DFT results

m-HfO<sub>2</sub> (P21/c), clamped to the polar phase's (111) plane at -2% biaxial strain, in its own lowest orientation | r2SCAN+rVV10 (remark: not checked against measurements; the monoclinic phase is strongly distorted) | total energy relative to the ferroelectric orthorhombic (Pca2_1) film 13.9 meV per formula unit
clean C54-TiSi<sub>2</sub>(001), reaction Hf(NMe2)4 → C8H23HfN4* + H* (by C-H scission; Hf(NMe2)4 = tetrakis(dimethylamido)hafnium) at a full inhibitor layer of butanethiol (bound by BuSH → C4H9S* + H*; 5.1 per nm²), 1.57 nm² cell | r2SCAN+rVV10 (remark: not checked against measurements; a product has no bond to the surface, and might desorb; the slab has a lower form) | E(adsorbed products) − E(separated reactants) 1.32 eV